Simulation summary

vdW-DF2 predicts that BaSrCr2O6 (space group Fm-3m) (+3% biaxial strain in the (001) plane) has a magnetization M of 0.00 μ_B/atom.

PBE+U predicts that Na2VFeO4 (space group C2, no. 5) has a magnetization M of 0.88 μ_B/atom.

vdW-DF2 gives LaRu3Pb2 (space group P6/mmm, no. 191) a magnetization M of 0.05 μ_B/atom.

r2SCAN gives Bi2CrNiO6 (space group C2/c, no. 15) a magnetization M of 0.40 μ_B/atom.